Simulation summary

Ga at the Σ9 (221)[1-10] symmetric tilt grain boundary in fcc Ag, one solute atom per 0.76 nm² | DFT (r2SCAN) (remark: not checked against measurements) | surface segregation energy from a substitutional site in bulk Ag, solute at its most stable site on either fracture surface (negative if bound): -0.18 eV